DFT results

With GGA-PBEsol, we obtain for In2GaTe2Se (space group P3m1, #156) a D(E) averaged from about 0.2 eV below to about 0.2 eV above E_F of 0.372 states/eV per atom.
Calculations on CoCu (space group Pmmn, #59) with PET-OMat-S (machine-learned potential) yield a G_VRH of 67.75 GPa, an E_VRH of 178.9 GPa, a ν_H of 0.320, a v_L (polycrystal) of 5.345 km/s, an isotropic aggregate V_S of 2.748 km/s and a θ_D from the mean sound velocity of 407.9 K.
With GGA-PBEsol, we obtain for the (100) surface of SrCuNiAs2 (space group I-4m2) (6.2 Å film) an E_vac − E_F of 3.7 eV.
With r²SCAN, we obtain for a neutral sulfur vacancy in Pt3Bi2S2 (space group I213, #199) (28-atom simulation cell) a D(E) averaged from about 0.4 eV below to about 0.4 eV above E_F of 0.286 states/eV per atom.
With r2SCAN+D3(BJ), we obtain for substitutional iodine in Te-I (1 out of 27) (remark: doubtful: it includes the strain energy of another functional's geometry) an energy of substitution of 0.4 eV.
With r²SCAN, we obtain for the (110) surface of chalcopyrite CuInS2 (space group I-42d) (5.8 Å film) a surface formation energy of 0.5 J/m².
With GGA-PBE, we obtain for TiGeO4 (space group P63mc) (remark: doubtful: it includes the strain energy of another functional's geometry) an enthalpy of mixing ΔH_mix from the P63/mmc end members TiO2 and GeO2 of -58.18 meV atom⁻¹.
With GGA-PBE, we obtain for a neutral mercury vacancy (site 2 of 3) in MgHg3Zn2S6 (space group P3m1, #156) (36-atom simulation cell) an average displacement of first-nearest-neighbor atoms away from the defect site of -0.176 Å and a largest displacement magnitude among host-lattice atoms of 0.220 Å.
With r2SCAN+D3(BJ), we obtain for substitutional tungsten on the molybdenum site in 2H-MoSe2 (space group P63/mmc, #194) (1 out of 8) an energy of substitution of 0.4 eV.
With GGA-PBEsol, we obtain for TiCo6Si3Ge3 (space group P3m1, #156) a formation enthalpy of -0.5 eV atom⁻¹.
Calculations on a (11-20)-oriented surface of CuPt-ordered InAlP2 (space group R3m, #160) (4.0 Å thick) with PBE0@PBE yield an E_vac − E_CBM of 3.1 eV.
Calculations on a neutral sulfur vacancy in NiAs-type TiS (sulfur-rich, 36 atoms/cell) with PET-MAD-S 1.6 (machine-learned potential) yield a formation energy of 4.1 eV.
With r²SCAN, we obtain for a (001)-oriented surface of alpha-TiPt (14.5 Å thick) a D(E) averaged from about 0.2 eV below to about 0.2 eV above E_F of 0.871 states/eV per atom.
Calculations on In2PBi (space group R3m, #160) with GGA-PBE yield a volume of 33 Å³/atom.
Calculations on NaLiSe2 (space group P3m1) with PBE+D3(BJ) yield a harmonic average of the effective mass of holes over crystal directions of 1.001 m_0.
With GGA-PBEsol, we obtain for a neutral nitrogen vacancy (site 1 of 2) in β-Si3N4 (28-atom simulation cell) an average displacement of first-nearest-neighbor atoms away from the defect site of -0.092 Å and a largest displacement magnitude among host-lattice atoms of 0.094 Å.
Calculations on a neutral native bismuth interstitial in Mg3SbBi (space group P3m1, #156) (referenced to the elemental phases, 45 atoms per supercell, biaxial ε_∥ = -0.8% in (0001)) with GGA-PBEsol (remark: doubtful) yield a formation energy of 1.7 eV.
With LDA, we obtain for a (110)-oriented surface of cubic GaAs (8.1 Å thick) an E_vac − E_CBM of 4.3 eV. Measurements on the (110) surface of GaAs (F-43m) find an electron affinity of 4.07 eV (single crystal, (110) face, photoelectric threshold minus gap).
Calculations on SrCdF4 (space group P4/mmm) with vdW-DF (remark: doubtful: the cell and its end members may not have kept one structure) yield an enthalpy of mixing ΔH_mix from the Fm-3m end members CdF2 and SrF2 of 19.04 meV atom⁻¹.
With GGA-PBEsol, we obtain for substitutional mercury on the indium site in InAl2N3 (space group Cmc21, #36) (1 out of 6) a computed largest energy gap near the Fermi level of 1.651 eV and a computed energy separation between the highest filled and lowest empty states of 0.000 eV.
With AM05, we obtain for a neutral tungsten vacancy in WTiN2 (space group P-3m1, #164) (pure-element reservoirs, 36-atom supercell) (remark: doubtful: it includes the strain energy of another functional's geometry) a formation energy of 2.0 eV.
With HSE03, we obtain for a neutral As interstitial in CuAu-ordered InAlAs2 (space group P-4m2) (32-atom cell) (remark: doubtful: the step to a band edge, which was taken from another method's bands, may not hold here) a computed energy separation between the highest filled and lowest empty states of 0.133 eV.
Calculations on a (0001)-oriented surface of ReFe3 (space group P63/mmc, #194) (6.0 Å thick) with GGA-PBE (remark: doubtful) yield a D(E) averaged from about 0.2 eV below to about 0.2 eV above E_F of 1.345 states/eV per atom.
Calculations on NiCu3 (space group Fm-3m, #225) with r²SCAN yield a D(E) averaged from about 0.4 eV below to about 0.4 eV above E_F of 0.447 states/eV per atom.